Simulation summary

Calculations on monoclinic CaCu4In8 (C2/m) with BEEF-vdW yield a density of states within about 0.4 eV of the Fermi energy of 0.343 states/eV per atom.
Calculations on substitutional Sn on the Al site (next to 6 Al, 1 Pt and 7 Rh) in monoclinic Rh5PtAl6 (C2/m) (1 in 18) with PBEsol yield a density of states within about 0.4 eV of the Fermi energy of 0.305 states/eV per atom.
With r2SCAN, we obtain for a neutral Cu monovacancy (9-fold site) in monoclinic TiCu2Al3 (Pm) (24-atom cell) a density of states within about 0.4 eV of the Fermi energy of 0.431 states/eV per atom.
With HISS, we obtain for rhombohedral VMo7 (R-3m) a density of states within about 0.4 eV of the Fermi energy of 0.378 states/eV per atom.
Calculations on substitutional C on the N site (next to 6 Ta) in trigonal Ta3MoN2 (P3m1) (1 in 8) with PBEsol yield a density of states within about 0.4 eV of the Fermi energy of 0.481 states/eV per atom.
Calculations on substitutional In on the Si site in orthorhombic Sc7Si2Te2 (Imm2) (1 in 6) with HSE06 yield a density of states within about 0.4 eV of the Fermi energy of 0.610 states/eV per atom.
Calculations on substitutional Cl on the S site (site 5 of 7) in monoclinic TaW3S7Se (Pm) (1 in 28) with r2SCAN+D3(BJ)-ATM yield a density of states within about 0.4 eV of the Fermi energy of 0.190 states/eV per atom.
Calculations on a neutral Ag interstitial in Ag5Cu (P4/mmm) (24-atom cell) with HSE06 yield a density of states within about 0.4 eV of the Fermi energy of 0.219 states/eV per atom.